Computed values

Ge4P3 [No. 166] by r2SCAN+rVV10 (remark: metallic, and in good metals electrons carry most of the heat) -> Pugh's ratio B/G 1.59, compressional wave velocity 5.01 km/s, vt 2.93 km/s, mean sound velocity vm 3.25 km/s, Debye temperature 370 K, minimum lattice thermal conductivity 0.88 W/(m·K)
Na2O2·8H2O [No. 15] by r2SCAN+rVV10 -> elastic tensor component C44 12.5 GPa, elastic tensor component C55 14.4 GPa, elastic tensor component C66 9.9 GPa, elastic tensor component C15 6.6 GPa, elastic tensor component C25 5.5 GPa, elastic tensor component C35 4.0 GPa
EuGd2BeO5 [P21/c] by r²SCAN -> magnetic moment per atom 0.78 μB per atom
Co4Cu3LaO12 [No. 204] by r2SCAN+U -> average electron effective mass 1.70 m0
Cl2Gd2O7Ta2 [No. 12] by HSE06 -> calculated band gap 4.64 eV
Ga7Sr [No. 12] by r²SCAN -> volume-normalized absorption cross section of a small nanosphere in water (400–700 nm) 8.4 μm²/μm³, volume-normalized absorption cross section of a small nanosphere in water (700–1350 nm) 2.4 μm²/μm³
Y2Fe5Si4 [Fmmm] by r²SCAN -> yttrium site moment -0.08 Bohr magnetons
AlAsNi6 [No. 123] by r²SCAN -> modulus of rigidity (G) 91.1 GPa, modulus of elasticity in tension 238 GPa, Poisson's ratio 0.31, calculated density 8.55 g/cc, bulk modulus 205 GPa, universal anisotropy factor AU 0.57
AsCa2PRb2 [No. 99] by r2SCAN+rVV10 -> calculated minimum vertical gap between the valence and conduction bands 2.12 eV
CrMn2Na3Se6 [No. 12] by r²SCAN -> magnetisation μ0M 0.50 T, degree of spin polarisation at the Fermi energy 100 %
La3Pt4Si2 [No. 12] by r²SCAN -> imaginary part of the interband dielectric function at 3 eV 11, imaginary part of the interband dielectric function at 5 eV 8.2
NaO6TaYb2 [No. 31] by r²SCAN -> magnetic moment per atom 0.20 μB per atom
AgCd2GaTe4 [No. 121] by r2SCAN+rVV10 -> electron effective mass mn* (density of states) 0.092 m0, effective density of states in the conduction band at 300 K 6.9e+17 per cm³, CB1–CB2 separation 1.43 eV, hole eff. mass 0.56 m0, density of states effective mass of holes 0.71 m0, effective density of states in the valence band at 300 K 1.5e+19 per cm³
ScPtP [P-62m] by r²SCAN -> lightness (L*) 74, a* value -2, CIELAB yellow-blue coordinate b* 1, CIE 1976 a,b chroma 2
Ga3Pt4Sr2Zn [No. 115] by r²SCAN -> n(Ga 4p) per atom summed over filled states 2.4, occupied Ga 4p band centre relative to EF -3.39 eV
BaS3V [No. 9] by r²SCAN -> electron effective mass mn* (density of states) 2.5 m0, effective density of states in the conduction band at 300 K 9.7e+19 per cm³, ΔE to next CB (same spin) 0.00 eV, absolute energy difference between the majority- and minority-spin conduction band edges 0.19 eV, hole eff. mass 4.7 m0, density of states effective mass of holes 3.9 m0
C12H10Cl2HgN2O4 [No. 2] by r2SCAN with spin–orbit coupling -> spin splitting of the valence band 0.00 meV, valence-band spin-splitting strength αv 0.00 eV Å, conduction-electron spin splitting 0.00 meV, CB spin-splitting coefficient α 0.00 eV Å
CrMnPt6 [No. 123] by r²SCAN -> (ρλ)_max (worst transport axis) 19.9 ×10⁻¹⁶ Ω m²
LaCuSnS3 [Pnma] by r²SCAN -> cell volume per atom 22.2 Å³ per atom
cubic perovskite KO3U by r2SCAN+U -> compressional wave velocity 5.98 km/s, vt 3.26 km/s, mean sound velocity vm 3.64 km/s, Debye temperature 430 K, minimum lattice thermal conductivity 1.1 W/(m·K)
GaPtV6 [No. 38] by r²SCAN -> plasma frequency 2.49 eV, Fermi-surface rms average of vF 1.95 ×10⁵ m/s, λ × ρ0 17.3 ×10⁻¹⁶ Ω m², lowest free-carrier plasma energy 2.41 eV, largest principal plasma frequency 2.60 eV, resistivity scaling figure of merit ρλ for the best axis 16.7 ×10⁻¹⁶ Ω m²
Ba3Cl3F6In [No. 176] by r2SCAN with spin–orbit coupling -> r2SCAN Eg w/ SOC 4.85 eV
Ba2K3O6Ru [No. 12] by r²SCAN -> ΔE to next VB (same spin) 0.01 eV
Pd6YZn5 [No. 65] by r²SCAN -> average QTAIM atomic volume of Y 13.2 Å³, average QTAIM atomic volume of Pd 17.9 Å³, average QTAIM atomic volume of Zn 12.1 Å³